Simulation summary

| Compound | Symmetry | Theory | Remark | WSi<sub>2</sub>–MoSi<sub>2</sub> mixing energy (I4/mmm endmembers as reference) [meV atom⁻¹] |
|---|---|---|---|---|
| ordered Mo<sub>0.5</sub>W<sub>0.5</sub>Si<sub>2</sub> | Cmmm | SCAN | doubtful: it includes the strain energy of another functional's geometry | -2.265 |